First-principles data

formula  case  functional  remark  calculated centroid of the minority-spin C p-derived in-gap level, measured from the valence band maximum [eV]  calculated bottom of the minority-spin carbon p level in the gap above the valence band edge [eV]  calculated upper edge of the minority-spin C p in-gap level relative to the VBM [eV]  percent occupancy of the minority-spin C p level in the forbidden gap [%]  share on C of the minority-spin C p level in the gap [%]
C-substituted InAlP2 (P-4m2, 6.25% of Al atoms replaced, dopant density 6.8×10²⁰ cm⁻³)  ordered alloy, neutral dopants (periodic supercell), pristine r2SCAN lattice, site symmetry Cs, spin-orbit coupling excluded  r²SCAN  not checked against measurements; another form is close in energy, and other methods may prefer it  1.39  1.33  1.45  0.0  31